With MACE-MPA-0 (machine-learned potential), we obtain for GaLuO3 [R3m] a frequency of the lowest Γ-point optical mode (negative values denote imaginary frequencies) of -98.70 cm⁻¹.
With PET-OMat-S (machine-learned potential), we obtain for Co2Al2Cu3 [I4mm] a frequency of the lowest Γ-point optical mode (negative values denote imaginary frequencies) of 123.2 cm⁻¹.
With MACE-MPA-0+D3(BJ) (machine-learned potential), we obtain for MgZn4Se4Te [R3m] a frequency of the lowest Γ-point optical mode (negative values denote imaginary frequencies) of 22.91 cm⁻¹.
Experiment gives unstrained LiF2H (R-3m) a refractive index of 1.319 (at 589 nm, middle principal value). With GGA-PBEsol, we obtain for LiF2H [R-3m, rhombohedral] (biaxially strained by +4.5% in the (11-20) plane) a frequency of the lowest Γ-point optical mode (negative values denote imaginary frequencies) of 133.4 cm⁻¹, a mean high-frequency relative permittivity of 1.914 and a zero-frequency electronic refractive index (directional average) of 1.383.
Calculations on Ag4PbBi [F-43m] with HSE yield a frequency of the lowest Γ-point optical mode (negative values denote imaginary frequencies) of 33.31 cm⁻¹.
Calculations on Mo2Ru3IrCo2 [Pmm2, orthorhombic] with SevenNet-0 (machine-learned potential) yield a frequency of the lowest Γ-point optical mode (negative values denote imaginary frequencies) of 57.58 cm⁻¹.
Calculations on MgZr4N5 [I4/m, tetragonal] with PET-OMat-S (machine-learned potential) yield a frequency of the lowest Γ-point optical mode (negative values denote imaginary frequencies) of 170.5 cm⁻¹.
With HSE, we obtain for Y2Pt3PdSn2 [P3m1, trigonal] a frequency of the lowest Γ-point optical mode (negative values denote imaginary frequencies) of 59.04 cm⁻¹.
With GGA-PBEsol, we obtain for Zr2Nb2B3 [C2/m, monoclinic] a frequency of the lowest Γ-point optical mode (negative values denote imaginary frequencies) of 153.7 cm⁻¹.
With EAM (force field), we obtain for Ni8AgAu [P2/m, monoclinic] a frequency of the lowest Γ-point optical mode (negative values denote imaginary frequencies) of 47.62 cm⁻¹.
With GGA-PBEsol, we obtain for Ba2Cd4InSi3 [P-4m2, tetragonal] a frequency of the lowest Γ-point optical mode (negative values denote imaginary frequencies) of 23.20 cm⁻¹.
With EAM (force field), we obtain for Ta3Co4Al [P4/mmm, tetragonal] a frequency of the lowest Γ-point optical mode (negative values denote imaginary frequencies) of 102.8 cm⁻¹.
With PET-OMat-S+D3(BJ) (machine-learned potential), we obtain for Cu2MoO4 [C2/c, monoclinic] a frequency of the lowest Γ-point optical mode (negative values denote imaginary frequencies) of 50.45 cm⁻¹.
With PET-MAD-S 1.6 (machine-learned potential), we obtain for Ag2HgZrS2Te2 [C2, monoclinic] a frequency of the lowest Γ-point optical mode (negative values denote imaginary frequencies) of 23.79 cm⁻¹.
With vdW-DF-cx, we obtain for Sr2TeBr2 [R-3m, rhombohedral] a frequency of the lowest Γ-point optical mode (negative values denote imaginary frequencies) of 59.85 cm⁻¹.
With HSE, we obtain for Na2AgAuSe2 [P-6m2, hexagonal] a frequency of the lowest Γ-point optical mode (negative values denote imaginary frequencies) of 31.91 cm⁻¹.
Calculations on Ba2Zr2O5 [P4/mmm, tetragonal] with DFT-LDA yield a frequency of the lowest Γ-point optical mode (negative values denote imaginary frequencies) of 82.06 cm⁻¹.
With GGA-PBEsol, we obtain for ScPd6In2 [P-62m] a frequency of the lowest Γ-point optical mode (negative values denote imaginary frequencies) of 39.02 cm⁻¹.
Calculations on Zr2MoSb [P4/mmm] with PET-OMat-S (machine-learned potential) yield a frequency of the lowest Γ-point optical mode (negative values denote imaginary frequencies) of 119.7 cm⁻¹.
With SevenNet-l3i5 (machine-learned potential), we obtain for Mn4Fe2PbSi [P-4m2] (remark: doubtful: it relaxed to a cell whose proportions differ from the given one's by over 8%) a frequency of the lowest Γ-point optical mode (negative values denote imaginary frequencies) of 81.61 cm⁻¹.
With PBEsol+D3(BJ), we obtain for Be3PbS4 [P-43m, cubic] a frequency of the lowest Γ-point optical mode (negative values denote imaginary frequencies) of 85.41 cm⁻¹.
Calculations on Pt4Au3Sn [I4/mmm, tetragonal] with GGA-PBEsol yield a frequency of the lowest Γ-point optical mode (negative values denote imaginary frequencies) of 73.52 cm⁻¹.
Calculations on AsSeI [C2/m] with rVV10 yield a frequency of the lowest Γ-point optical mode (negative values denote imaginary frequencies) of 49.02 cm⁻¹.
With GAM, we obtain for Ga2AlAs2Bi [P3m1] a frequency of the lowest Γ-point optical mode (negative values denote imaginary frequencies) of 29.63 cm⁻¹.